DFT results

Task: estimate the GGA-PBEsol result for Pb2CSn (P-4m2).
Answer: density 8.624 g/cm³, mean distance to the nearest neighbour 2.513 Å, lattice constant a 3.582 Å, lattice constant c 8.180 Å and mean distance from C to its 4 nearest neighbours 2.274 Å

Q: What does Stillinger-Weber (force field) give for Zn2SeS (Cm)?
A: The volume is 21 Å³/atom.

Q: What does DFT-LDA give for Bi1 Li1 O6 Sn1 Ti1 (R3) (1:1 superlattice)?
A: The mean electron effective mass is 0.83 m_e.

Task: estimate the GGA-PBE result for As1 Nb1 P1 Ta1 (Pmn21) (2:2 superlattice).
Answer: density 9.389 g/cm³, mean distance to the nearest neighbour 2.561 Å, lattice constant a 3.380 Å, lattice constant b 6.856 Å, lattice constant c 11.59 Å and mean distance from Nb to its 6 nearest neighbours 2.588 Å